r2SCAN+rVV10 with HSE06 band edges gives interstitial Al in GaAl2Sb3 (Cc) (in the growth that favours it most) (remark: further charges may be stable) a defect formation enthalpy with the Fermi energy at midgap of 1.77 eV.
r2SCAN predicts that As1 Cd2 Ge2 P3 (C2, monoclinic) has a hole polaron effective mass of 0.24 m_0.
r2SCAN+rVV10 shifted to the HSE06 gap gives FrKTe5 (Cm) a linear absorption coefficient (direct transitions, 589 nm) of 26 per μm.
r2SCAN + spin-orbit coupling predicts that O6 Se2 Te1 (P2_1/c, monoclinic) has an intrinsic carrier concentration at 900 K of 2.7e+14 per cm³.